B0.933Ni0.067As (F-43m), random alloy by r2SCAN meta-GGA → volume 14 Å³ per atom
LaCuO3 (R-3c), neutral Cu vacancy, Cu-rich by r2SCAN meta-GGA → unrelaxed formation energy 5.23 eV
S$_3$Y$_2$ (No. 62), Zr incorporated on the Y sublattice (ZrY), direct coordinates 0.01 0.25 0.19, Wyckoff symbol 4c by r2SCAN with HSE06 band edges → transition level above valence band (+1/0) 1.43 eV, transition level below conduction band (+1/0) 0.02 eV
chalcopyrite Sb$_2$SnZn, neutral vacancy on the Zn sublattice (VZn), Zn-rich by r2SCAN+rVV10 → formation energy 1.2 eV